With RPBE, we obtain for Pt_Si in cubic trimolybdenum silicide (Mo₃Si) (Pm3̄n) (remark: not checked against measurements) a formation energy relative to that of Pt's most stable site (extreme Mo-rich limit, where a native defect costs no energy) of 0.00 eV, a formation energy relative to that of Pt's most stable site (extreme Si-rich limit, where a native defect costs no energy) of 0.81 eV and a formation energy relative to that of Pt's most stable site (chemical potentials midway between their two extremes) of 0.00 eV.
Calculations on Pt on Si's site in CoSi (P213) with RPBE (remark: not checked against measurements; it's magnetic in only some functionals) yield a formation energy relative to that of Pt's most stable site (extreme Co-rich limit, where a native defect costs no energy) of 0.00 eV, a formation energy relative to that of Pt's most stable site (extreme Si-rich limit, where a native defect costs no energy) of 3.12 eV and a formation energy relative to that of Pt's most stable site (chemical potentials midway between their two extremes) of 1.40 eV.
Calculations on Pt_Si in orthorhombic rhodium silicide (RhSi) (Pnma) with DFT (PBEsol) (remark: not checked against measurements) yield a formation energy relative to that of Pt's most stable site (extreme Rh-rich limit, where a native defect costs no energy) of 0.00 eV, a formation energy relative to that of Pt's most stable site (extreme Si-rich limit, where a native defect costs no energy) of 5.56 eV and a formation energy relative to that of Pt's most stable site (chemical potentials midway between their two extremes) of 2.54 eV.